Simulation summary

B3LYP-D4/C-PCM with no outer waters gives [Zn(NO₂)(H₂O)₄]⁺(aq) (distorted octahedral, singlet, ligand bound by 2 O; ligand, in any protonation state: nitrite) an O-H bond distance (most positive H) of 0.972 Å, a ZPE of 283.2 kJ mol⁻¹ and a number of atoms directly bonded to the zinc atom of 6.

B3LYP-D4/C-PCM with no outer waters gives [Ga(H₃SiO₄)₂(H₂O)₄]⁺(aq) (octahedral, singlet, ligand bound by 2 O, protonated at O ×6; ligand, in any protonation state: silicate) an O-H bond distance (most positive H) of 0.971 Å, a ZPE of 519.4 kJ mol⁻¹ and a number of atoms directly bonded to the gallium atom of 6.

B3LYP-D4/C-PCM with no outer waters gives [Au(SO₃)(H₂O)]⁻(aq) (linear, singlet, ligand bound by 1 S; ligand, in any protonation state: sulfite) an O-H bond distance (most positive H) of 0.974 Å, a ZPE of 97.3 kJ mol⁻¹ and a number of atoms directly bonded to the gold atom of 2.

B3LYP-D4/C-PCM with no outer waters gives [NbOF(OH)₃(H₂O)]⁻(aq) (geometry: distorted octahedral, multiplicity: 1) an O-H bond distance (most positive H) of 0.970 Å, a ZPE of 173.6 kJ mol⁻¹ and a number of atoms directly bonded to the niobium atom of 6.